DFT results

crystal & symmetry & functional & result \\
\hline
C32H32CuN2O10 & P-1, no. 2 & r2SCAN+rVV10 & elastic constant C44 4.7 GPa; elastic constant C55 4.9 GPa; elastic constant C66 24.1 GPa; elastic constant C14 1.7 GPa; elastic constant C15 -0.2 GPa; elastic constant C16 9.2 GPa \\
C14H10Br2CuN4 & P21/c & r2SCAN+rVV10 & elastic constant C44 8.3 GPa; elastic constant C55 5.5 GPa; elastic constant C66 11.6 GPa; elastic constant C15 1.3 GPa; elastic constant C25 -1.8 GPa; elastic constant C35 -2.3 GPa \\
C10H2Ag4O8 & P21/c & r2SCAN+rVV10 & elastic constant C11 107 GPa; elastic constant C12 46.7 GPa; elastic constant C13 57.6 GPa; elastic constant C22 48.7 GPa; elastic constant C23 40.9 GPa; elastic constant C33 79.5 GPa \\
Na10Co4O9 & P-1, no. 2 & r2SCAN+U & elastic constant C44 24.0 GPa; elastic constant C55 26.3 GPa; elastic constant C66 23.1 GPa; elastic constant C14 -1.6 GPa; elastic constant C15 -3.3 GPa; elastic constant C16 2.5 GPa \\